PBE+D3(BJ) gives I_Se (next to 6 Bi) in Bi3 In1 S3 Se3 (space group Cm) (1 in 9) an a-axis lattice constant of 7.037 Å, a unit-cell edge length b of 4.061 Å, a length of lattice vector c of 18.77 Å, a mean dopant-site bond length (CN = 6) of 3.277 Å and a lattice volume change on a per-atom basis of 2.323 %. GGA-PBEsol gives half-Heusler ScPdSb (space group F4̄3m) an a-axis lattice constant of 6.288 Å, a mass density of 7.298 g/cc, a nearest-neighbor distance averaged over all atoms of 2.723 Å and a closest atom–atom distance of 2.723 Å. GGA-PBEsol predicts that Sn_Ge in Ge1 Si1 W1 (space group I4mm) (1 in 9) has an a-axis lattice constant of 3.270 Å, a length of lattice vector c of 8.067 Å, a mean dopant-site bond length (CN = 10) of 2.730 Å and a lattice volume change on a per-atom basis of 1.786 %. GGA-PBE gives Li_Na in Lu1 Na1 O2 (space group I4₁/amd) (1 in 8) an a-axis lattice constant of 4.506 Å, a length of lattice vector c of 10.06 Å, a mean dopant-site bond length (CN = 4) of 2.192 Å and a lattice volume change on a per-atom basis of -1.024 %.